rock-salt ThN (space group Fm-3m) by r²SCAN, from the Fermi surface -> average unscreened plasma frequency 6.70 eV